First-principles data

1. gallium selenide (Fm-3m): r2SCAN+D3(BJ) electronic DOS in a window of about ±0.2 eV centered on the Fermi energy 0.391 states/eV per atom, average v_F 10.13 10⁵ m/s, energy difference ΔE with respect to the P-6m2 phase 267.3 meV per atom
2. La2AlRuO6 (P4/mmm), at 6 GPa: LDA electronic DOS in a window of about ±0.2 eV centered on the Fermi energy 0.336 states/eV per atom
3. NiCoFe (P2/m), +1.6% [001] uniaxial strain, lateral dimensions fixed: PBEsol electronic DOS in a window of about ±0.2 eV centered on the Fermi energy 0.820 states/eV per atom, spin polarization ratio near the Fermi energy -62.25 %, largest atomic spin magnetic moment 2.661 μ_B
4. Ta3Sn (Pm-3n), +1.2% biaxial strain in the (001) plane: LDA electronic DOS in a window of about ±0.2 eV centered on the Fermi energy 1.139 states/eV per atom
5. ReMoSe4, 2D form, under an in-plane biaxial strain of +1.5%: PW91 electronic DOS in a window of about ±0.2 eV centered on the Fermi energy 0.482 states/eV per atom
6. CdGe2SnTe5 (P3m1), using the CuGe2SnTe5 cell parameters: optB88-vdW electronic DOS in a window of about ±0.2 eV centered on the Fermi energy 0.669 states/eV per atom
7. Ti4C3N (Pm-3m): r2SCAN+rVV10 electronic DOS in a window of about ±0.2 eV centered on the Fermi energy 0.198 states/eV per atom
8. AgInAu4 (R3), (0001) plane strained biaxially by +1%: PBEsol electronic DOS in a window of about ±0.2 eV centered on the Fermi energy 0.314 states/eV per atom, average in-plane stress (tensile positive) 1.818 GPa
9. SnAl2 (Immm), on the lattice of GaAl2: PBE electronic DOS in a window of about ±0.2 eV centered on the Fermi energy 0.417 states/eV per atom, average v_F 14.25 10⁵ m/s
10. Fe4NaKAs4 (Cmmm), ISPIN = 1: PBE electronic DOS in a window of about ±0.2 eV centered on the Fermi energy 1.082 states/eV per atom, relative energy vs. the run started from ferromagnetic order 41.00 meV per Fe atom
11. Zn2HfBa (P4/mmm), uniaxially strained by +2% along [110]: PBEsol electronic DOS in a window of about ±0.2 eV centered on the Fermi energy 0.657 states/eV per atom, uniaxial stress (tension positive) 1.718 GPa
12. TiNbNi4Al2 (R-3m): r2SCAN electronic DOS in a window of about ±0.2 eV centered on the Fermi energy 0.799 states/eV per atom
13. PdNiGe2 (Pmn2_1), (001) plane strained biaxially by -3%: LDA electronic DOS in a window of about ±0.2 eV centered on the Fermi energy 0.319 states/eV per atom, strain energy per atom 18.42 meV per atom, average in-plane stress (tensile positive) -6.732 GPa
14. AuNiBi2 (P-3m1): RPBE electronic DOS in a window of about ±0.2 eV centered on the Fermi energy 0.476 states/eV per atom, average v_F 6.111 10⁵ m/s
15. BiMg (P-6m2), (0001) plane strained biaxially by +2%: RPBE electronic DOS in a window of about ±0.2 eV centered on the Fermi energy 0.526 states/eV per atom, average v_F 9.745 10⁵ m/s
16. InCuKS3 (Imm2): LDA (VWN) electronic DOS in a window of about ±0.2 eV centered on the Fermi energy 0.437 states/eV per atom